Calculated properties

crystal & space group & functional & offset of the lowest direct gap above the band gap calculated with DD-RSH-CAM [eV] \\
\hline
Ca$_{2}$Y$_{2}$Te$_{5}$ & R$\bar{3}$m & DD-RSH-CAM with spin-orbit coupling & 0.75 \\
cubic CsPbBr$_{3}$ & Pm$\bar{3}$m & DD-RSH-CAM with spin-orbit coupling & 0.00 \\
B2 KCl & Pm$\bar{3}$m & DD-RSH-CAM & 0.25 \\
RbGeCl$_{3}$ & R3c & DD-RSH-CAM with spin-orbit coupling & 0.02 \\
TlCaBr$_{3}$ & Pnma & DD-RSH-CAM with spin-orbit coupling & 0.06 \\
CsLiHg$_{2}$Br$_{6}$ & C2/m & DD-RSH-CAM with spin-orbit coupling & 0.16 \\
K$_{2}$BaSrAs$_{2}$ & P2$_{1}$/m & DD-RSH-CAM with spin-orbit coupling & 0.05 \\
Na$_{2}$Tl$_{2}$SI$_{2}$ & I4/mmm & DD-RSH-CAM with spin-orbit coupling & 0.51 \\
CsZnSb & P6$_{3}$/mmc & DD-RSH-CAM with spin-orbit coupling & 0.17 \\
Ba2ZnN2 & I4/mmm & DD-RSH-CAM with spin-orbit coupling & 0.11 \\
Li2BeH4 & I-42d & DD-RSH-CAM & 0.05 \\
CaZn$_{2}$P$_{2}$ & P$\bar{3}$m1 & DD-RSH-CAM with spin-orbit coupling & 0.57 \\
Na$_{2}$O$_{2}$ & P$\bar{6}$2m & DD-RSH-CAM & 0.46 \\
RbAgC$_{2}$ & P4$_{2}$/mmc & DD-RSH-CAM with spin-orbit coupling & 0.00 \\
CoPS & Pca2$_{1}$ & DD-RSH-CAM & 0.41 \\
hexagonal Na3P & P63/mmc & DD-RSH-CAM & 0.00 \\
alpha-AgSbS2 & C2/c & DD-RSH-CAM with spin-orbit coupling & 0.18 \\
AlLiSe₂ & I4̄2d & DD-RSH-CAM with spin-orbit coupling & 0.00 \\
Ba2SiS4 & Pnma & DD-RSH-CAM with spin-orbit coupling & 0.00 \\
NaMgH3 & Pnma & DD-RSH-CAM & 0.00 \\
Rb$_{2}$PbCl$_{6}$ & Fm$\bar{3}$m & DD-RSH-CAM with spin-orbit coupling & 0.00 \\
ZnGeF$_{6}$ & Pnn2 & DD-RSH-CAM with spin-orbit coupling & 0.02 \\